r²SCAN predicts that tetragonal B$_2$CRh$_2$Y(1 1 2) surface (#139) (B-terminated, with YRh$_2$C beneath) has a workfunction of 4.26 eV.
r2SCAN+rVV10 with HSE06 band edges predicts that the hafnium self-interstitial (Hf$_{\mathrm{i}}$) in CdI2-type HfS$_2$ (in the growth that favours it most) (remark: further charges may be stable) has a formation energy E$_f$ of the defect with charge +4 for a Fermi level at the top of the valence band of -6.11 eV and a formation energy E$_f$ of the defect with charge +3 for a Fermi level at the top of the valence band of -4.39 eV.
r2SCAN+rVV10 gives the (10-1) surface of C4H6CdClN3O3S (P-1) (ending in O (out of OH) over H (out of HS), S (out of HS), CO2H, H (out of OH) and C, from the bulk band edges) a conduction band minimum below the vacuum level of 2.74 eV.
r²SCAN predicts that orthorhombic Cu$_2$GaLaO$_7$Sr$_2$(1 0 0) surface (#46) (terminated by half a plane of La, with 2 O beneath, from the bulk band edges) (remark: The ionisation energy lies outside the usual range, so it may be wrong) has a VBM depth below vacuum of 1.32 eV.